Calculated properties

Au1 Cd5 Pd2 (Cmmm, #65)
functional: GGA-PBEsol
remark: doubtful: the cell and its end members may not have kept one structure
energy of mixing from PdAu3 and PdCd3 in the I4/mmm structure: -43.29 meV/atom